DFT results

Task: estimate the RPBE//rev-vdW-DF2 result for the reaction Ni(CH2CHCH2)Cp(g) + 2 SiH3Cl(g) → NiSi2(s) + 4 C2H2(g) + 3 H2(g) + 2 HCl(g) (remark: this method missed its lab check, putting depositions too far uphill).
Answer: electronic contribution to the reaction energy 7.92 eV, ΔG at 200 °C with each gas at 1 bar 3.37 eV, ΔG at 300 °C with each gas at 1 bar 2.54 eV and ΔG at 400 °C with each gas at 1 bar 1.70 eV

Task: estimate the r²SCAN+rVV10//rev-vdW-DF2 result for the conversion of gas-phase Ru(CO)4 to solid elemental ruthenium and 4 equiv of CO gas (remark: this method missed its lab check, putting depositions too far uphill).
Answer: electronic contribution to the reaction energy 2.05 eV, ΔG at 200 °C with each gas at 1 bar -0.07 eV, ΔG at 300 °C with each gas at 1 bar -0.47 eV and ΔG at 400 °C with each gas at 1 bar -0.86 eV

Task: estimate the optB88-vdW//rev-vdW-DF2 result for the reaction MoF6(g) + B2H6(g) → Mo(s) + 2 BF3(g) + 3 H2(g) (remark: this method missed its lab check, putting depositions too far uphill).
Answer: electronic contribution to the reaction energy -4.65 eV, ΔG at 200 °C with each gas at 1 bar -6.72 eV, ΔG at 300 °C with each gas at 1 bar -7.09 eV and ΔG at 400 °C with each gas at 1 bar -7.46 eV

Q: What does optB88-vdW//rev-vdW-DF2 give for the rhodium film growth reaction RhF6(g) + 3 CH3CH2OH(g) → Rh(s) + 3 CH3CHO(g) + 6 HF(g) (remark: this method missed its lab check, putting depositions too far uphill)?
A: The electronic contribution to the reaction energy is -4.42 eV, the ΔG at 200 °C with each gas at 1 bar is -8.35 eV, the ΔG at 300 °C with each gas at 1 bar is -9.08 eV and the ΔG at 400 °C with each gas at 1 bar is -9.81 eV.

Q: What does r²SCAN+rVV10//rev-vdW-DF2 give for the deposition of MoSi2(s) from MoCl4(g) and 4 SiH4(g), releasing 2 SiCl2(g) and 8 H2(g) (remark: this method missed its lab check, putting depositions too far uphill)?
A: The electronic contribution to the reaction energy is -0.84 eV, the ΔG at 200 °C with each gas at 1 bar is -3.75 eV, the ΔG at 300 °C with each gas at 1 bar is -4.30 eV and the ΔG at 400 °C with each gas at 1 bar is -4.85 eV.

Q: What does rev-vdW-DF2 give for the reaction Ti(N(CH3)2)4(g) + 13 AlH(CH3)2(g) → Al3Ti(s) + 4 Al(N(CH3)2)(CH3)2(g) + 6 Al(CH3)3(g) + 13/2 H2(g) (remark: this method missed its lab check, putting depositions too far uphill)?
A: The electronic contribution to the reaction energy is -7.27 eV, the ΔG at 200 °C with each gas at 1 bar is -6.94 eV, the ΔG at 300 °C with each gas at 1 bar is -6.96 eV and the ΔG at 400 °C with each gas at 1 bar is -6.96 eV.

Task: estimate the RPBE//rev-vdW-DF2 result for the reaction 3 Mo(s) + HCOOH(g) → Mo2C(s) + MoO2(s) + H2(g) (remark: not checked against measurements).
Answer: electronic contribution to the reaction energy -1.71 eV, ΔG at 200 °C with each gas at 1 bar -1.56 eV, ΔG at 300 °C with each gas at 1 bar -1.48 eV and ΔG at 400 °C with each gas at 1 bar -1.40 eV

Task: estimate the r²SCAN+rVV10//rev-vdW-DF2 result for the reaction 11/3 CoAl(s) + Co(CO)3(NO)(g) → 4/3 Al2O3(s) + AlN(s) + 14/3 Co(s) + 3 C(s) (remark: this method missed its lab check, putting depositions too far uphill).
Answer: electronic contribution to the reaction energy -17.53 eV, ΔG at 200 °C with each gas at 1 bar -15.76 eV, ΔG at 300 °C with each gas at 1 bar -15.41 eV and ΔG at 400 °C with each gas at 1 bar -15.05 eV